Simulation summary

Bi<sub>2</sub>InSbS<sub>6</sub>, free-standing 2D crystal by PBEsol -> m<sub>e</sub>* 0.19 m_0
ZrPtS<sub>4</sub> (#10), +3% uniaxial strain along [010] by vdW-DF-C09 -> m<sub>e</sub>* 0.45 m_0